{"compound": "Au1 Ta5", "space_group": "Cmmm", "method": "r2SCAN", "E_f [eV/atom]": -0.03}
{"compound": "Ta2VSe4", "space_group": "C2/m", "method": "r2SCAN", "E_f [eV/atom]": -0.95}
{"compound": "N4 Sm1 Tb1 Y2", "space_group": "P2/m", "method": "r2SCAN", "E_f [eV/atom]": -1.89}
{"compound": "Ge3 La2 Pt4 Sc1", "space_group": "P-4m2", "method": "r2SCAN", "E_f [eV/atom]": -1.09}
{"compound": "Rb3BiSc2Se6", "space_group": "C2/m", "method": "r²SCAN+rVV10", "E_f [eV/atom]": -1.55}
{"compound": "As4 Cl1 Fr1 O6", "space_group": "P6/mmm", "method": "r²SCAN+rVV10", "E_f [eV/atom]": -1.48}
{"compound": "Sr6Ca2CuCo7O24", "space_group": "P1", "method": "r²SCAN+U", "E_f [eV/atom]": -1.84}
{"compound": "N6 Na3 Pa1 U2", "space_group": "C2/m", "method": "r2SCAN", "E_f [eV/atom]": -1.33}